| Crystal | Case | Theory | Remark | Result |
|---|---|---|---|---|
| low-density non-crystalline InGaZnO4 (mass density 4.75 g/cm³) | H atom (of a hydroxyl; nearest O at 0.983 and 1.90 Å; its O has Ga at 1.85 Å (which has 4 O), In at 2.22 Å (5 O)) at interstitial H (charge -1; as a hydroxyl; nearest metals Ga at 2.3 Å, In at 2.6 Å, Zn at 3.0 Å, Ga at 3.1 Å and In at 3.1 Å) | r2SCAN | such values missed their lab check, which had only other elements; a learned potential made the glass; metals trap two of the electrons, and in HSE06 such forms are almost never as stable as charge +1 | ²H quadrupole coupling constant C_Q 0.240 MHz; electric field gradient asymmetry parameter 0.10 |
| HfCp2Cl2 adsorbed on α-cristobalite SiO2(101) with 4.9 single silanols per nm² | coverage 0.61 per nm², intact | rev-vdW-DF2//r2SCAN+rVV10 | the same calculation in r2SCAN+rVV10 missed its lab check | E_slab+ads − E_slab − E_ads,free -0.79 eV |